{"compound": "WMoCrC3", "space_group": "P3m1", "method": "r2SCAN+rVV10", "atomic volume [Å^3/atom]": 9.7}
{"compound": "AuNiSr₃", "space_group": "#12", "method": "PET-OMat-S (machine-learned potential)", "atomic volume [Å^3/atom]": 34.3}
{"compound": "BiSc₆Se₃", "space_group": "#11", "method": "PBEsol", "atomic volume [Å^3/atom]": 21.9}
{"compound": "Mn₅Te₆", "space_group": "#148", "method": "LDA", "atomic volume [Å^3/atom]": 21.7}
{"compound": "Ga4P2NSb", "space_group": "Cm", "method": "PET-OMat-S (machine-learned potential)", "atomic volume [Å^3/atom]": 20.5}
{"compound": "AgCu₃Ge₈Hf₄", "space_group": "#121", "method": "PBEsol", "atomic volume [Å^3/atom]": 16.3}
{"compound": "CdZnTe2", "space_group": "Pmc21", "method": "r2SCAN", "atomic volume [Å^3/atom]": 31.8}
{"compound": "Cu₄Sn₂Sr", "space_group": "#140", "method": "r2SCAN", "atomic volume [Å^3/atom]": 18.5}
{"compound": "Se₄WZn", "space_group": "#30", "method": "PBEsol", "atomic volume [Å^3/atom]": 20.9}
{"compound": "CoNbRu₅Ta₃", "space_group": "#8", "method": "PBEsol", "atomic volume [Å^3/atom]": 14.8}
{"compound": "GaPt₂SiY", "space_group": "#129", "method": "PBEsol", "atomic volume [Å^3/atom]": 17.4}
{"compound": "Ir₂PuSi₂", "space_group": "#129", "method": "r2SCAN", "remark": "not the ground state", "atomic volume [Å^3/atom]": 16.8}
{"compound": "Ti2V2N", "space_group": "P4/mmm", "method": "HISS", "atomic volume [Å^3/atom]": 12.8}
{"compound": "BrCs₄H₃", "space_group": "#47", "method": "PBEsol", "atomic volume [Å^3/atom]": 36.3}
{"compound": "Bi₂Ru", "space_group": "#58", "method": "PET-MAD-S 1.6 (machine-learned potential)", "atomic volume [Å^3/atom]": 24.0}
{"compound": "Ir10NiPd", "space_group": "I4/mmm", "method": "r2SCAN", "atomic volume [Å^3/atom]": 14.1}